WC predicts that β-Ge3N4 [P63/m] (-3.6% biaxial strain in the (0001) plane) has an elastic strain energy of 39.30 meV per atom and a mean in-plane stress (negative in compression) of -14.38 GPa.

MEAM (force field) gives δ-TiN ((001) in-plane biaxial strain of +2%) an elastic strain energy of 15.61 meV per atom and a mean in-plane stress (negative in compression) of 12.52 GPa.

PET-OMat-S (machine-learned potential) gives rhombohedral BaTiO3 [R3m] (-1% uniaxial strain along [0001]) an elastic strain energy of 0.845 meV per atom and a uniaxial stress (+ tensile, − compressive) of -2.005 GPa.

EAM (force field) gives Cu [Fm-3m] (+0.8% uniaxial strain along [110]) an elastic strain energy of 0.282 meV per atom and a uniaxial stress (+ tensile, − compressive) of 0.939 GPa.

PBE predicts that TiTaNb₅Ru₇ [Amm2] (+2% strain applied along the [100] axis) (remark: doubtful) has an elastic strain energy of 5.283 meV per atom.

GFN1-xTB (tight binding) gives Ge11Si [Cm] (+1% biaxial strain in the (010) plane, other dimensions held) an elastic strain energy of 2.416 meV per atom and a mean in-plane stress (negative in compression) of 1.550 GPa.

GFN1-xTB (tight binding) gives Pb₅SSeTe₃ [I4mm] (+0.8% strain applied along the [001] axis) an elastic strain energy of 0.511 meV per atom and a uniaxial stress (+ tensile, − compressive) of 0.629 GPa.

PET-OMAD-S (machine-learned potential) gives Hf₃Ti₂N₅ [C2/m] (under biaxial strain of +1.5% in the (100) plane, other dimensions fixed) an elastic strain energy of 8.681 meV per atom and a mean in-plane stress (negative in compression) of 8.217 GPa.

MACE-MPA-0 (machine-learned potential) gives TiMoC [P3m1] (uniaxial ε_[0001] = +1%, ε⊥ = 0) an elastic strain energy of 1.733 meV per atom and a uniaxial stress (+ tensile, − compressive) of 4.464 GPa.

r²SCAN predicts that Al3As2Sb [Cm] (+1% biaxial strain in the (001) plane) has an elastic strain energy of 1.908 meV per atom and a mean in-plane stress (negative in compression) of 1.217 GPa.

PBEsol gives rock-salt CsF [Fm-3m] (+1% biaxial strain in the (001) plane) an elastic strain energy of 0.794 meV per atom and a mean in-plane stress (negative in compression) of 0.499 GPa.

MACE-MPA-0 (machine-learned potential) predicts that V4Ni4SnSi3 [P-43m] (-1.6% uniaxial strain along [111]) has an elastic strain energy of 1.968 meV per atom and a uniaxial stress (+ tensile, − compressive) of -2.724 GPa.

MACE-MPA-0 (machine-learned potential) predicts that Ag₂PbGeSe₄ [I-4] (-1% strain applied along the [110] axis) has an elastic strain energy of 0.163 meV per atom and a uniaxial stress (+ tensile, − compressive) of -0.179 GPa.

rigid-ion Morse (force field) predicts that MgZnO₂ [P-4m2] (under biaxial strain of -2.4% in the (110) plane, other dimensions fixed) has an elastic strain energy of 12.75 meV per atom and a mean in-plane stress (negative in compression) of -7.586 GPa.

PET-OMat-S+D3(BJ) (machine-learned potential) predicts that BiSb₃Te₆ [R3m] ((0001) in-plane biaxial strain of -0.75%) has an elastic strain energy of 0.461 meV per atom and a mean in-plane stress (negative in compression) of -0.313 GPa.

PET-OMat-S (machine-learned potential) predicts that Fe₃CdSn [R3m] ((0001) in-plane biaxial strain of -0.75%) has an elastic strain energy of 1.227 meV per atom and a mean in-plane stress (negative in compression) of -1.645 GPa.

PET-OMAD-S (machine-learned potential) gives AuCu₂AsSe₃S [Cm] (-1.5% strain applied along the [001] axis) an elastic strain energy of 0.395 meV per atom and a uniaxial stress (+ tensile, − compressive) of -0.405 GPa.

PET-OMat-S (machine-learned potential) predicts that MgMnSeTe [Pm] (-1% uniaxial strain along [001]) has an elastic strain energy of 0.547 meV per atom and a uniaxial stress (+ tensile, − compressive) of -0.762 GPa.

PET-OMAD-S (machine-learned potential) gives KHgSb [P6₃/mmc] (uniaxial ε_[1-100] = -4.5%, ε⊥ = 0) an elastic strain energy of 17.63 meV per atom and a uniaxial stress (+ tensile, − compressive) of -3.827 GPa.

PET-OMat-S (machine-learned potential) predicts that Ag₆InSn [P4/mmm] ((001) in-plane biaxial strain of +3%) has an elastic strain energy of 1.947 meV per atom and a mean in-plane stress (negative in compression) of 0.467 GPa.

SevenNet-l3i5 (machine-learned potential) predicts that Al₂NP [P3m1] ((0001) in-plane biaxial strain of -0.75%) has an elastic strain energy of 1.077 meV per atom and a mean in-plane stress (negative in compression) of -1.591 GPa.

PBEsol gives GeSi₅N₈ [I-4] ((001) in-plane biaxial strain of -0.8%) an elastic strain energy of 1.354 meV per atom and a mean in-plane stress (negative in compression) of -2.635 GPa.

PET-OMat-S (machine-learned potential) gives SnSi₃O₈ [Cmmm] (-2.4% strain applied along the [001] axis) an elastic strain energy of 8.098 meV per atom and a uniaxial stress (+ tensile, − compressive) of -12.07 GPa.

MACE-MPA-0 (machine-learned potential) predicts that Nb₂AsP [Imm2] ((100) in-plane biaxial strain of -1%) has an elastic strain energy of 3.631 meV per atom and a mean in-plane stress (negative in compression) of -3.593 GPa.